WC gives Cu substituting for Mn in V3CrMn [C2/c] (1 in 6) a near-Fermi-level density of states (DOS, window half-width ≈ 0.4 eV) of 0.768 states/eV per atom. HISS gives a neutral V vacancy (5-fold site) in V4C3 [Cmmm] (28-atom cell) a near-Fermi-level density of states (DOS, window half-width ≈ 0.4 eV) of 0.369 states/eV per atom.